Computed values

## hexagonal Ti<sub>36</sub>SnSi<sub>17</sub>N<sub>18</sub> [P-6m2, No. 187]
PBEsol results
calculated VBM–CBM gap: 0.0 eV

## tetragonal zirconium telluride (Zr<sub>5</sub>Te<sub>4</sub>) [I4/m, No. 87]
r2SCAN+rVV10 results
calculated VBM–CBM gap: 0.0 eV